DFT results

| formula | space group | theory | Sommerfeld coefficient γ [mJ/(mol K²)] |
|---|---|---|---|
| OsLa | P6₃/mmc, hexagonal | PBEsol with the coupling to phonons | 2.63 |